{"compound": "trigonal Zn3MgSe2Te2", "space_group": "#156", "system": "(0001)-plane biaxial strain: +2.4%", "method": "hybrid DFT (HSE06)", "calculated Eg^dir [eV]": 1.677}